First-principles data

Q: What does HSE06 hybrid DFT give for Au$_{4}$Sn$_{2}$BiSb (I-4m2)?
A: The theoretical E$_{gap}$ is 0.00 eV.

Task: estimate the MS-PBEl result for Sr$_{6}$Pt$_{2}$Au (P-31m) ((0001)-plane biaxial strain: +1.2%) (remark: doubtful: the k-mesh, or the interpolation on it, may be too coarse).
Answer: density of electronic states g(E) within roughly 0.2 eV on either side of the Fermi level 0.548 states/eV per atom

Task: estimate the DFT (PBEsol) result for Rb$_{6}$Fe$_{2}$O$_{5}$ (Cm).
Answer: cell volume per atom 21.8 Å^3/atom

Q: What does HSE06 hybrid DFT give for AgCNSe (Pnnm)?
A: The theoretical smallest direct gap is 3.004 eV and the median energy of optical transitions is 7.674 eV.

Task: estimate the r2SCAN+D3(BJ) result for GaGeS$_{3}$ (P-31m).
Answer: m$_{h}$* (harmonic average over directions) 1.101 m₀, Hill-averaged shear modulus G$_{H}$ 20.40 GPa, Young's modulus E in the Hill approximation 52.36 GPa, elastic stiffness c11 151.6 GPa and elastic stiffness c12 48.73 GPa

Task: estimate the PET-OMat-S (machine-learned potential) result for Co4Al2Si3Ge (Cm) (at 5 GPa).
Answer: cell volume per atom 12.4 Å^3/atom

Task: estimate the r2SCAN meta-GGA result for ThSe$_{2}$ (P4/nmm).
Answer: formation energy per atom -1.92 eV per atom

Task: estimate the MACE-MPA-0 (machine-learned potential) result for LaCeMn$_{2}$Al$_{6}$ (Fm-3m).
Answer: formation energy per atom -0.33 eV per atom

Task: estimate the DFT (PBEsol) result for Zr$_{4}$FeAl$_{2}$O (P-3m1).
Answer: cell volume per atom 17.0 Å^3/atom

Task: estimate the DFT-LDA result for SiC (P3m1) (+1% uniaxial strain along [1-100]).
Answer: m$_{h}$* (harmonic average over directions) 0.672 m₀, strain energy per atom 1.492 meV atom⁻¹ and uniaxial stress (+ tensile, − compressive) 4.738 GPa
In experiments on unstrained SiC (4H, P63mc), the hole mass is 1 m_e (300 K).

Task: estimate the SCAN result for Mo$_{2}$IrO$_{6}$ (P-3m1) (P = 7.5 GPa) (remark: not the ground state).
Answer: density of electronic states g(E) within roughly 0.2 eV on either side of the Fermi level 0.181 states/eV per atom, spin polarisation near the Fermi level -20.26 % and largest local spin magnetic moment μ$_{spin}$ 1.760 Bohr magnetons

Q: What does SOGGA give for Sc$_{2}$Au$_{4}$Cd$_{3}$ (P-3m1)?
A: The cell volume per atom is 18.4 Å^3/atom.